Computed values

Within harmonic transition-state theory on RPBE//rev-vdW-DF2, the reaction Ni(tmeda)Cl* + AlH(CH3)2Cl* → NiH(tmeda)Cl* + Al(CH3)2Cl* on Al-terminated Ni2Al3(10-11) (tmeda: tetramethylethylenediamine) (remark: the barrier may be far too high, as the path may not begin at the reactant's lowest pose) is found to have a 200 °C forward rate constant per site at unit coverages, log10(k/s⁻¹) of -3.8, a 300 °C forward rate constant per site at unit coverages, log10(k/s⁻¹) of -1.2, a 400 °C forward rate constant per site at unit coverages, log10(k/s⁻¹) of 0.6 and a log10(k_rev/s⁻¹) at 300 °C, per site at unit coverages of 1.3.
Within r2SCAN on r2SCAN+rVV10 geometries, an unsupported 10-cation-layer slab model of the rutile (P42/mnm) GeO2 (001) surface ((2×2) surface cell of 78 Å², 4 HF adsorbed per side) (remark: not checked against measurements; sensitive to the arrangement of H) is found to have an absolute vacuum-level difference between the two surfaces of 0.00 eV.
Within transition-state theory on rev-vdW-DF2//r2SCAN+rVV10, the reaction O-H* + SbCl3 → O-SbCl2* + HCl (first ligand exchange) on α-cristobalite SiO2(101) terminated by 4.9 non-geminal single silanol groups per nm² (1.63 nm² surface cell) (remark: r2SCAN+rVV10 missed its lab check on barriers; the products lie above the transition state; this method's largest rise lies between other states) is found to have a common logarithm of the barrier-crossing frequency per free site, in s⁻¹, from the gas at 1 Torr and 100 °C of 0.5, a common logarithm of the barrier-crossing frequency per free site, in s⁻¹, from the gas at 1 Torr and 200 °C of 0.4, a common logarithm of the barrier-crossing frequency per free site, in s⁻¹, from the gas at 1 Torr and 300 °C of 0.4, a common logarithm of the barrier-crossing frequency per free site, in s⁻¹, from the gas at 1 Torr and 400 °C of 0.4, a log10 of the rate constant in s⁻¹ from the adsorbed state at 100 °C of 4.8 and a log10 of the rate constant in s⁻¹ from the adsorbed state at 200 °C of 6.3.
A defect pair of S on the O site and a Ga vacancy defect in beta-gallium(III) oxide (Ga site: 4-fold O coordination, mean distance 1.84 Å, O site: 3-fold Ga coordination, mean distance 1.87 Å, net moment 0 μB (q = +1) and 1 μB (q = 0)) was studied in HSE06 (remark: one charge is never the lowest (negative U); the same atoms are lower as another defect; it has rearranged away from the named sites; from an extrapolated curve; such values missed their lab check), where its Franck–Condon shift dFC in charge state 0, from the geometry of charge state +1 equals 2.56 eV and its Huang–Rhys factor on the q = 0 potential energy surface, starting from the q = +1 structure equals 62.
The recoil ejection of Al from the surface of clean Al(111) + 14.5 O/nm² (outward normal recoil of Al (9 Al-Al, 3 Al-O surface bonds, depth 0.72 Å below the top atom), cell area 0.83 nm², 0 K) was studied in PBEsol on r2SCAN geometries (remark: the same calculation in r2SCAN missed its lab check on differences between elements' cohesive energies), where its rigid dissociation energy for loss of neutral Al (no atoms relaxed) equals 7.86 eV.
An ordered monolayer of the aminosilane C15H33NSi (O-H* + R-SiMe2(NMe2) → O-SiMe2R* + HNMe2, R = undec-10-enyl) on OH-terminated α-Al2O3(0001) with a bridging OH density of 15.3 nm⁻² (2.04 molecules/nm², 2 per cell) was studied in BEEF-vdW on rev-vdW-DF2 geometries (remark: this kind of calculation missed its lab check; such changes were mostly too negative), where its work function change upon coating (vacuum level shift, no band bending) equals 0.54 eV.
Within r2SCAN+rVV10, a Pca2_1 ZrO2(001) ferroelectric capacitor with Co-terminated CoSi2(001) electrodes under short-circuit boundary conditions (8 cation planes thick, fluorite-type CoSi2 strained to fit the film, abrupt single-domain model, polarization counted from cubic fluorite, polarized from bottom to top, with one O moved from the film's outermost layer into the electrode at the top interface, one per 53 Å², neutral cell, planes counted from the interface that the polarization points away from) (remark: not checked against measurements) is found to have a mean QTAIM charge of the cations in cation plane 7 of 2.67 e and a mean QTAIM charge of the cations in cation plane 8 of 2.31 e.
Within r²SCAN, an As vacancy near the interface of pseudomorphic Al0.25Ga0.75As on GaAs(001) (6.4 Å into the GaAs from interface 1, at a site bonded to 4 Ga) (remark: one site in one model; the defect moves or rebonds away from this site; not converged with the cell's size; the same calculation in HSE06 missed its lab check) is found to have an ε(-1/-3) − E_VBM, GaAs of 0.62 eV.
Within HSE06+D3(BJ), interstitial oxygen near the interface between amorphous SiO2 and monolayer MoS2 (0.1 Å into the monolayer MoS2 from interface 1, bonded to 1 S at charge 0, bonded to 1 S at charge -2) (remark: one site in one model; one charge is only metastable; a charge may be bound only by the small cell; this method missed its lab check) is found to have a Franck–Condon level for the -1 → 0 charge change, measured up from the VBM of monolayer MoS2 of 1.80 eV, a reorganisation energy released in charge state 0 after vertical charge transition from -1 of 0.42 eV and an offset ΔQ of the potential energy minima in the configuration coordinate diagram, 0/-1 of 4.0 amu^½ Å.
Te on the O site in monoclinic hafnia (charge -1, spin 1/2, on the O site with 3 Hf at a mean 2.08 Å, about C1 symmetry, nucleus: Hf with 7 O at 2.05 to 2.28 Å, 5.45 Å from the atom with the most spin) was studied in r2SCAN on HSE06 geometries (remark: hardly checked against measurements for such a metal; the orbital term is left out, and may be large; the isotropic part lacks core polarization), where its isotropic hyperfine coupling constant of ¹⁷⁷Hf equals 8.49 MHz and its ¹⁷⁷Hf anisotropic hyperfine parameter b (A∥ = a + 2b) equals -0.25 MHz.
2H-WSe2 (P63/mmc) with a substitutional Os_W density of 6.7×10²⁰ cm⁻³ (4.17% of the W sublattice) (bulk van der Waals crystal, ordered neutral dopants, lattice fixed at undoped-host r2SCAN+rVV10 values, mm2 (C2v) site, without spin-orbit coupling) was studied in r2SCAN on r2SCAN+rVV10 geometries (remark: not checked against measurements), where its E(lowest split CBM level, doped) − E_CBM(undoped) equals -0.156 eV, its Bloch spectral weight of the lowest-lying level of the split CB edge equals 24 %, its energy of the second-lowest split conduction-band-edge level in the doped crystal relative to the undoped edge equals -0.099 eV, its unfolding weight of the second CBM sublevel in order of increasing energy equals 19 %, its doping-induced shift of the third-lowest sublevel of the split conduction band edge equals -0.008 eV and its third-lowest split CB-edge level spectral weight equals 29 %.
An O atom (bonded to 1 In and 3 Zn; 3.61 Å from the defect) at an O vacancy holding one H (charge -1; as H on metal; the missing O was bonded to 1 In and 3 Zn; nearest metals Zn at 2.0 Å, Zn at 2.2 Å, In at 2.2 Å, Zn at 2.4 Å and Zn at 3.2 Å) in amorphous oxide with a metal composition of In:Ga:Zn = 2:1:3 was studied in HSE06 on r2SCAN geometries (remark: such values missed their lab check; a learned potential made the glass; it may ionize in a larger cell; metals trap two of the electrons, and in HSE06 such forms are almost never as stable as charge +1), where its NQCC C_Q for ¹⁷O equals -1.34 MHz.